Simulation summary

1. clean a-InGaZnO4 slab, surface In atom (bonded to 3 O, and to C of the adsorbate; 0.5 Å below the adsorbate-free surface's top heavy atom) beside reacted (3-dimethylaminopropyl)dimethylindium (split into C6H15InN (on O) and CH3 (on In)), adsorbed at a surface density of 0.86 × 10¹⁴ per cm²: r2SCAN+rVV10 (remark: one small patch, and a learned potential made the glass; other products may be lower) shortest bond length In-O 2.02 Å, longest bond length In-O 2.16 Å, bond length In-C (to the adsorbate) 2.17 Å
2. monoclinic P21/c HfO2 with 6.25% cation-site Pb doping and 3.12% of O sites vacant for charge compensation, stress-free, Hf30Pb2O62 SQS supercell, one configuration: DFT-PBEsol mean static permittivity (at fixed strain) 19.4, lowest principal static permittivity (at fixed strain) 16.7, middle principal static permittivity (at fixed strain) 20.0, highest principal static permittivity (at fixed strain) 21.7
3. gaseous GeH3(NiPr2), name: (diisopropylamino)germane: binary-encounter-Bethe (BEB) theory on Hartree-Fock orbitals with an ωB97M-V threshold (remark: not checked against measurements) total electron-impact ionization cross section at 8 eV 0.0426 Å², total electron-impact ionization cross section at 10 eV 0.440 Å², total electron-impact ionization cross section at 12 eV 0.832 Å², total electron-impact ionization cross section at 15 eV 2.63 Å², total electron-impact ionization cross section at 20 eV 7.57 Å², total electron-impact ionization cross section at 30 eV 15.0 Å²
4. quartz (SiO2) (P3221, no. 154), boron interstitial (B_i), charge +3, C2 symmetry, atom: the defect's B, with 4 O as neighbours: DFT-r2SCAN on-site force constant (stiffest axis, with all other atoms held) 34.3 eV/Å², on-site force constant (middle axis, with all other atoms held) 21.6 eV/Å², on-site force constant (softest axis, with all other atoms held) 20.3 eV/Å²
5. bare (100) face of TiN vs. amorphous SiO2 with 4.1 OH per nm², initial uptake of MoCl5 after the inhibitor benzotriazole (100 Pa; a layer with a one-molecule gap in each cell wherever it stays), precursor pressure of 10 Pa: transition-state theory on optB88-vdW//r2SCAN+rVV10 (no better than guessing on published processes) (remark: r2SCAN+rVV10 missed its lab check on sticking probabilities; first steps on ideal surfaces, not a film's selectivity; one patch of a glass that a learned potential made; the limits are for a further step that takes 1 s or no time; the slab has a lower form; this approach missed its lab check on selectivity; uptake on SiO2 may be too low; uptake on TiN(100) is rough) lower limit of log10 of the uptake rate on TiN(100) over that on SiO2 (400 °C) -8.5, upper limit of log10 of the uptake rate on TiN(100) over that on SiO2 (400 °C) -6.4
6. H-transfer step from adsorbed HCOO to the Ni(111) surface, HCOO* → CO2* + H*: optB88-vdW//rev-vdW-DF2 (remark: not checked against measurements) reaction energy (each species adsorbed separately) 0.22 eV
7. amorphous In-Ga oxide (In:Ga = 1:2), O atom (neighbours Ga at 1.87 Å (which has 4 O), Ga at 1.88 Å (3 O), Ga at 2.05 Å (5 O); 3.03 Å from the defect) at an O vacancy (charge +1; the missing O was bonded to 2 Ga; nearest metals Ga at 1.7 Å, Ga at 1.9 Å, Ga at 2.6 Å, In at 3.3 Å and In at 3.6 Å): HSE06 on r2SCAN geometries (remark: not checked against measurements; a learned potential made the glass; this form is never the stable one in HSE06) isotropic ¹⁷O hyperfine coupling -30.7 MHz, principal ¹⁷O hyperfine value (smallest in size) -15.6 MHz, principal ¹⁷O hyperfine value (middle in size) -16.1 MHz, principal ¹⁷O hyperfine value (largest in size) -60.5 MHz
8. acetic acid adsorbed on Si(100)-(2×1), with one F on each dimer atom, coverage 0.85 per nm², intact: r2SCAN+rVV10 (remark: not checked against measurements; at best metastable, as a reacted form is lower in r2SCAN+rVV10) adsorption energy (negative if bound) -0.78 eV